Calculated properties

Compound & Symmetry & Case & Theory & Result & experiment \\
\hline
ZnO & F-43m & temperature: 300 & DFT-r2SCAN & lattice thermal conductivity along c at 300 K by the Boltzmann equation in r2SCAN 52.95 W/(m K) & ZnO (P63mc): thermal conductivity 54 W/(m K) (single crystal, along c, 300 K) \\
Ta2WRe & Fm-3m & - & DFT-r2SCAN & energy of formation -0.32 eV/atom & - \\
Ga3O4 & C2/m & (10-1) surface & DFT-r2SCAN & surface energy 0.82 J/m2 & - \\
columbite CuNb$_2$O$_6$ & - & - & r2SCAN+U & theoretical least direct gap 1.90 eV & - \\
GeSe (0001) & R$\bar{3}$m, #166 & - & r2SCAN+D4 & surface energy 0.12 J/m2 & - \\
ZnInOF$_3$ & Amm2, #38 & - & G0W0@r2SCAN & theoretical band gap by G0W0, as the ionisation rates use it 4.94 eV; holes' onset of fast impact ionisation by G0W0 11.9 eV; lifetime of electrons 15 eV above the conduction bottom by G0W0 6.74 fs & - \\
Ba$_8$Hf$_7$TiO$_{24}$ & Pm$\bar{3}$m, #221 & - & a learned potential, harmonic, on a structure that the potential relaxed and DFT didn't & lowest optical phonon at Γ (negative if imaginary) by a learned potential -49 cm⁻¹; highest phonon at Γ without the LO shift by a learned potential 845 cm⁻¹; lowest phonon among the waves that double the cell (negative if imaginary) by a learned potential -48 cm⁻¹; most imaginary phonon (negative, or 0 if there is none) by a learned potential -49 cm⁻¹; top of the phonon spectrum by a learned potential 845 cm⁻¹ & - \\
AgCd3 & I4/mmm & (110) surface & DFT-r2SCAN & surface energy 0.57 J/m2 & - \\
Zn3V2O8 & R-3m & (11-20) surface & DFT-r2SCAN & surface energy 0.90 J/m2 & - \\
Mg2CdV2O8 & P21/c & - & DFT-HSE06 & theoretical least direct gap 5.05 eV & - \\
CaPbSnTe$_3$ & I4mm, #107 & - & r2SCAN+rVV10 & volume 32.8 Å³/atom & - \\
ordered NiGe$_{0.25}$Si$_{0.75}$ & Pm, #6 & - & DFT-PBEsol & resistivity at 300 K of a square wire 8 nm wide 17.3 μΩ cm & - \\
Na$_6$LiSc$_{14}$As$_7$S$_{14}$ & R$\bar{3}$, #148 & start: r²SCAN, carriers: electrons & G0W0@r2SCAN, with spin-orbit coupling where it matters, at 300 K & density-of-states mass of the electrons by G0W0 1.71 mₑ & - \\
TaOBr$_3$ & P2$_1$/m, #11 & - & PBEsol, of the electrons alone, at long wavelengths & refractive index 1.904; birefringence 0.289 & - \\
Ba$_2$MgSb$_2$O$_8$ & C2/m, #12 & - & DFT-HSE06 & theoretical band gap 3.73 eV & - \\
Mg$_3$MoN$_4$ & P$\bar{4}$3m, #215 & - & DFT-HSE06 & theoretical band gap 3.60 eV & - \\
HgBe$_5$I$_{12}$ & P1, #1 & - & DFT-r2SCAN & electronic permittivity by r2SCAN 3.50 & - \\
K$_5$Na$_2$Ca$_2$Te$_3$ & P$\bar{3}$m1, #164 & - & r2SCAN+rVV10 & bulk modulus 9 GPa & - \\
L12 Fe3Ga & Pm-3m & - & r2SCAN, Reuss's bound at 300 K & Reuss bulk modulus at 300 K by r2SCAN 155.9 GPa & - \\
Ag$_3$O & P$\bar{3}$1m, #162 & - & r2SCAN+rVV10 & width of the hyperbolic range of photon energy 0.00 eV; chroma C* 5; lightness L* 69; redness a* 0.00; yellowness b* -5; least plasma energy over polarisations 1.73 eV & - \\
V3N & Cmc21 & - & DFT-r2SCAN & energy of formation -0.74 eV/atom & - \\
FeAlTiO$_5$ & Cmc2$_1$, #36 & - & r2SCAN+U & free path beyond which half of the heat is carried at 300 K by the Boltzmann equation in r2SCAN+U 86.2 nm; share of the heat-carrying phonons' scattering that is by four-phonon collisions at 300 K by the Boltzmann equation in r2SCAN+U 7.2 %; ratio of the lattice thermal conductivity to the linear expansion at 300 K in r2SCAN+U 1.92 MW/m & - \\
TaV$_2$Te$_6$ & C2/m, #12 & - & r2SCAN+rVV10 & energy of formation -0.45 eV/atom & - \\
NbO$_2$ & I4$_1$/amd, #141 & - & r2SCAN+rVV10 & theoretical band gap 0.00 eV & NbO2 (I41/a): band gap 0.88 eV \\